r²SCAN+rVV10 with HSE06 band edges predicts that a cubic Mg2Ge(110)/monoclinic Cu2GeSe3(010) junction has a valence band lineup (Mg2Ge measured from Cu2GeSe3) of 0.223 eV and a conduction band lineup (Mg2Ge measured from Cu2GeSe3) of 0.161 eV.

r²SCAN+rVV10 with HSE06 band edges predicts that cubic Nb3Ge(110) on cubic AlSb(110) (remark: this method failed a lab check: a barrier's change between two metals on one substrate) has an n-SBH of 0.809 eV and a p-SBH of 0.745 eV.

HSE06 with r²SCAN's spin-orbit shift gives a vertical MoSTe/PtSSe heterostructure of monolayers a theoretical band gap of PtSSe of 2.11 eV and a theoretical band gap of MoSTe of 1.49 eV.

r²SCAN+rVV10 gives the NaCl-type TbTe(100)/fcc Cu(111) interface a work of separation per unit area of 1.58 J/m^2, a shortest distance across the interface of 2.72 angstrom and a V_CPD of -1.53 eV.

r²SCAN+rVV10 with HSE06 band edges predicts that a cubic Rb2O(100)/hexagonal MoSe2(0001) junction, lattice match 2 has a valence band lineup (Rb2O measured from MoSe2) of 0.332 eV and a conduction band lineup (Rb2O measured from MoSe2) of 1.68 eV.

r²SCAN+rVV10 predicts that Pnnm RuAs2(010) on P-3m1 Mg3Nb6O11(0001) has a work of separation per unit area of 1.25 J/m^2, a shortest distance across the interface of 2.73 angstrom and an interfacial dipole of 1.73 eV.

r²SCAN+rVV10 gives the trigonal SnS2(0001)/rhombohedral RbPrSe2(0001) interface, lattice match 2 a work of separation per unit area of 0.312 J/m^2, a shortest distance across the interface of 3.25 angstrom and an interfacial dipole of 3.20 eV.

r²SCAN+rVV10 with HSE06 band edges predicts that monolayer WSe2 on W(110) (remark: this method failed a lab check: a barrier's change between two contacts, against spectra) has an n-SBH of 0.742 eV and a p-SBH of 1.01 eV.

r²SCAN+rVV10 with HSE06 band edges gives a hexagonal YCuO2(10-10)/rhombohedral NaYS2(0001) junction a valence band lineup (YCuO2 measured from NaYS2) of -0.606 eV and a conduction band lineup (YCuO2 measured from NaYS2) of 0.141 eV.

r²SCAN+rVV10 gives the orthorhombic OsAs2(010)/hexagonal ZnO(10-10) interface a work of separation per unit area of 1.10 J/m^2, a shortest distance across the interface of 1.85 angstrom and an interfacial dipole of 0.273 eV.

r²SCAN+rVV10 gives R-3m RbHoO2(0001) on P42/nmc ZrO2(001) a work of separation per unit area of 0.251 J/m^2, a shortest distance across the interface of 3.05 angstrom and an interfacial dipole of -1.97 eV.

r²SCAN+rVV10 gives P213 FeSi(110) on P-43n Ag3PO4(110) a work of separation per unit area of 2.17 J/m^2, a shortest distance across the interface of 1.74 angstrom and an interfacial dipole of 0.451 eV.

r²SCAN gives the (010) surface of orthorhombic CaMg5Zn2 in Immm a work function Φ of 3.21 eV.

r²SCAN+rVV10 with HSE06 band edges predicts that P42/nmc ZrO2(100) on P4/nmm BiOF(001), fit 2 has a valence band lineup (ZrO2 measured from BiOF) of 0.891 eV and a conduction band lineup (ZrO2 measured from BiOF) of 2.38 eV.

r²SCAN+rVV10 predicts that the α-Cr2O3(10-11)/cubic YN(100) interface has a work of separation per unit area of 1.88 J/m^2, a shortest distance across the interface of 2.00 angstrom and an interfacial dipole of 2.09 eV.

r²SCAN+rVV10 predicts that the orthorhombic YGe(001)/rhombohedral Sb2Te3(0001) interface has a shortest distance across the interface of 2.70 angstrom and an interfacial dipole of -0.959 eV.